First-principles data

Formula  Space group  Functional  Energy of mixing from RbScF2Cl2 and RbScF2Br2 in the P4/mmm structure [meV/atom]
Rb2Sc2F4BrCl3  I4mm, tetragonal  BEEF-vdW  1.700